Q: What does DFT-PBEsol give for the (100) NpOs<sub>2</sub>Si<sub>2</sub> surface (I4/mmm) (4.1 Å film)?
A: The net magnetic moment μ is 0.42 μB/atom.

Task: estimate the DFT (LDA) result for FeTlO₃ (R3̄, rhombohedral) (remark: not the ground state).
Answer: net magnetic moment μ 0.48 μB/atom

Task: estimate the HISS result for the (11-20) Fe<sub>3</sub>Co<sub>2</sub>Ni surface (P3m1) (6.1 Å film) (remark: not the ground state).
Answer: net magnetic moment μ 2.34 μB/atom

Task: estimate the DFT-PBEsol result for the (100) Fe<sub>2</sub>Pt<sub>2</sub>Pd<sub>5</sub> surface (C2/m) (8.2 Å film).
Answer: net magnetic moment μ 0.99 μB/atom

Q: What does DFT-PBEsol give for the (10-10) ErNiAl surface (P-62m) (6.0 Å film)?
A: The net magnetic moment μ is 0.82 μB/atom.

Task: estimate the mBEEF result for the (100) surface of Pt5Ni4 (C2/m) (8.0 Å film).
Answer: net magnetic moment μ 0.60 μB/atom

Task: estimate the BEEF-vdW result for Fe6IrPtAl8 (I4/mmm).
Answer: net magnetic moment μ 0.17 μB/atom

Task: estimate the DFT-PBEsol result for IrFe<sub>3</sub>Ru<sub>5</sub> (Imm2).
Answer: net magnetic moment μ 0.56 μB/atom